Computed values

formula & case & functional & remark & surface stress along the 8.81 Å cell edge (tensile positive) [N/m] & surface stress f$_{⊥}$ (perpendicular to the 8.81 Å cell edge, positive for tension) [N/m] & magnitude of the shear component of the surface stress along the 8.81 Å axis [N/m] \\
\hline
a free-standing (101) film of 6 cation layers cut from rutile (P42/mnm) GeO2 & 2×1 cell, with 1 × (3 O replaced by 2 N) on each face per 46 Å² cell & r²SCAN+rVV10 & not checked against measurements & -2.83 & 0.03 & 0.73 \\